Simulation summary

Calculations on the complex formed by a carbon interstitial and a carbon interstitial in 4H-carborundum (4H polytype, charge +1, spin 1/2, about Cs symmetry, nucleus: C with 2 C at 1.32 to 1.39 Å and 1 Si at 1.78 Å, part of the defect and with the most spin) with DD-PBE0 on HSE06 geometries yield an isotropic ¹³C hyperfine coupling a of 6.24 MHz, an axial ¹³C hyperfine coupling b (A∥ = a + 2b) of 25.1 MHz and a net spin on the atom (in its Voronoi cell) of 0.198 electrons.
With r2SCAN ΔSCF on HSE06 geometries, we obtain for a C atom (bonded to 4 Si at 1.85 to 2.12 Å; 3.0 Å from the defect's centre; 5.2 Å into the 4H-SiC from the interface) at a C vacancy (charge -2; 3.8 Å into the 4H-SiC from the interface) in a stack of heterostructure of SiO2 on 4H-SiC with (11-20) substrate orientation (remark: atoms' shifts narrowly missed their lab check; one small model of the interface) a core-level C 1s binding-energy shift (relative to the mean line inside the 4H-SiC without the defect) of -1.35 eV.
Calculations on gaseous Al(SiCl3)Cl2 (name: dichloro(trichlorosilyl)aluminium) with PBE0-D3(BJ)//ωB97X-D3(BJ) (remark: not checked against measurements) yield a vertical ionization energy of 10.20 eV, an adiabatic ionization energy (the cation is rearranged) of 9.14 eV, a vertical electron affinity of 0.95 eV, an adiabatic electron affinity of 1.93 eV and an anion vertical detachment energy of 2.96 eV.
With LAK on r2SCAN geometries, we obtain for an O atom (bonded to 1 In, 1 Ga and 1 Zn; to 1 In, 1 Ga and 2 Zn without the defect; 3.60 Å from the defect) at an O vacancy holding one H (charge +1; as H on metal; the missing O was bonded to 1 Ga and 2 Zn; nearest metals Zn at 1.9 Å, Zn at 2.1 Å, Ga at 2.1 Å, Zn at 2.8 Å and In at 3.3 Å) in amorphous InGaZnO4 (remark: such values missed their lab check; a learned potential made the glass; includes a lasting rearrangement of the glass) a quadrupole coupling C_Q of ¹⁷O of 5.28 MHz.